DFT results

We ran PBEsol on r2SCAN geometries on interstitial O (4.3 Å into the amorphous HfO2 from the electrode's outer plane; nearest its centre are O at 0.0 Å, Hf at 1.9 Å and Hf at 1.9 Å) in a stack of TiN(001)/a-HfO2/TiN(001) stack with 5.2 extra O atoms per nm² (remark: atoms' shifts narrowly missed their lab check; one small model of the interface; the stack has a lower, rebuilt form; includes a wider rearrangement of the stack; atoms move off their sites) and found that its initial-state Hf 4f binding-energy shift caused by the defect (one atom 1.9 Å from the defect's centre, the lower in value of 2 sorts there) is -0.71 eV, its initial-state Hf 4f binding-energy shift caused by the defect (one atom 1.9 Å from the defect's centre, the higher in value of 2 sorts there) is -0.22 eV, its initial-state O 1s binding-energy shift caused by the defect (one atom 2.5 Å from the defect's centre) is -0.76 eV, its initial-state O 1s binding-energy shift caused by the defect (one atom 2.8 Å from the defect's centre) is -0.34 eV, its initial-state O 1s binding-energy shift caused by the defect (one atom 2.9 Å from the defect's centre, the lower in value of 2 sorts there) is -0.21 eV and its initial-state O 1s binding-energy shift caused by the defect (one atom 2.9 Å from the defect's centre, the higher in value of 2 sorts there) is -0.13 eV.
When Al(N,N'-diisopropylacetamidinato)(CH3)2 on Al/Co-terminated CoAl(110) (iPr-amd: N,N'-diisopropylacetamidinate) is calculated with r2SCAN+rVV10//rev-vdW-DF2 (remark: the same calculation in rev-vdW-DF2 missed its lab check on binding energies; the slab's lower magnetic state isn't used), the harmonic free energy of adsorption at 10 Pa (200 °C) is 0.10 eV, the harmonic free energy of adsorption at 10 Pa (300 °C) is 0.47 eV and the harmonic free energy of adsorption at 10 Pa (400 °C) is 0.82 eV.
When the etch step *ReO + *O → ReO2(g) (the Re is an adatom, and takes O from the terrace) on Re(0001) with a terrace O density of 8.6 per nm² (cell area 1.05 nm²) is calculated with transition-state theory on RPBE//r2SCAN+rVV10 (remark: not checked against measurements; the products lie above the transition state), the log10 of the rate constant of crossing the barrier in s⁻¹ (25 °C) is -2.4, the log10 of the rate constant of crossing the barrier in s⁻¹ (250 °C) is 4.0 and the log10 of the rate constant of crossing the barrier in s⁻¹ (600 °C) is 7.4.
We ran HSE06 on Mg migration by the interstitial mechanism in wurtzite AlN (P63mc) (path: the lowest for long-range travel within one plane, charge +2) (remark: a rival form or path lies close; not checked against measurements) and found that its lowest principal value of the saddle's elastic dipole less the ground state's orientation average (positive if it expands the crystal) is -1.1 eV, its middle principal value of the saddle's elastic dipole less the ground state's orientation average (positive if it expands the crystal) is 1.0 eV and its highest principal value of the saddle's elastic dipole less the ground state's orientation average (positive if it expands the crystal) is 5.2 eV.
We ran harmonic transition-state theory on optB88-vdW//rev-vdW-DF2 on the reaction star-C4* → CCC* + C* on Si-terminated tetragonal MoSi2(112) (star-C4: three bare carbon atoms around a fourth) (remark: the same calculation in rev-vdW-DF2 missed its lab check on barriers; the surface itself rearranges) and found that its log10 of the forward rate constant in s⁻¹ (200 °C) is 4.5, its log10 of the forward rate constant in s⁻¹ (300 °C) is 6.1, its log10 of the forward rate constant in s⁻¹ (400 °C) is 7.3 and its log10 of the backward rate constant in s⁻¹ (300 °C, per site at unit coverages) is 2.4.
We ran r2SCAN+rVV10 on the reaction Si-O + H2O → Si-OH + H-O of one molecule with one Si-O bond in H-free amorphous silicon oxycarbide with 9 at.% C (Si42C10O64 model) (post-reaction structure for a 1.63 Å scissile bond chosen as representative, where the attacked silicon had 4 O ligands and the leaving oxygen bound 2 Si at 134° to the bond) (remark: the glass is a bond-switching model; the attacked bond doesn't fully break) and found that its distance from the attacked Si to the leaving O is 2.06 Å, its distance from the attacked Si to the molecule's O is 1.66 Å, its distance from the molecule's O to the transferred H is 2.44 Å and its distance from the leaving O to the transferred H is 0.98 Å.
We ran HSE06 on vanadium on W's site beside O on Se's site in free-standing monolayer 2H-WSe2 (remark: a hybrid suits the metal reservoir poorly; a lower bound, as the guest's own compounds aren't counted; not checked against measurements) and found that its formation energy when neutral (W-rich, with V from bcc V and O from O2 gas) is -2.72 eV and its formation energy when neutral (Se-rich, with V from bcc V and O from O2 gas) is -3.69 eV.
When Cu_Si in nickel monosilicide (Pnma, #62) is calculated with PBEsol on r2SCAN geometries (remark: not checked against measurements), the solution energy (against bulk Cu and bulk Si) is 1.28 eV.
We ran LAK on r2SCAN geometries on an O atom (bonded to 4 In at 2.12 to 2.38 Å) in amorphous multicomponent oxide with In, Ga and Zn cations in a mole ratio of 10:1:1 (pristine structure from quench run 1) (remark: such values missed their lab check; a learned potential made the glass) and found that its quadrupole coupling C_Q of ¹⁷O is 3.22 MHz.
We ran ωB97X-D3(BJ) on gaseous Ga(SiMe3)Cl2⁻ (doublet, anion of: dichloro(trimethylsilyl)gallium) and found that its Ga-Si distance is 2.420 Å, its Ga-Cl distance (center to ligand) is 2.291 Å, its Cl-Ga-Cl angle is 105 degrees, its smallest Cl-Ga-Si angle is 104 degrees and its largest Cl-Ga-Si angle is 105 degrees.
We ran PBEsol ΔSCF on r2SCAN+rVV10 geometries on a surface O atom (bonded to 2 Ti; 0.9 Å below the surface's top heavy atom; one of 6 alike) of hydroxylated anatase TiO2(001) slab with 4.7 terminally bound OH per nm² of surface (remark: the real surface's full reconstruction is left out) and found that its core-level O 1s binding energy (from the vacuum level, calibrated to one measured line) is 535.77 eV and its core-level O 1s binding-energy shift (relative to the substrate's own line) is 0.09 eV.
When the gas-phase protolysis MoH2Cp2 + HI → MoHCp2I + H2 is calculated with ωB97X-D3(BJ), the Mo-H distance (reacting bond in the first reactant) is 1.67 Å, the Mo-H Mayer bond order (reacting bond in the first reactant) is 0.84, the Hirshfeld charge on the Mo in the first reactant is 0.35 e, the H-I distance (reacting bond in the second reactant) is 1.61 Å and the H-I Mayer bond order (reacting bond in the second reactant) is 0.99.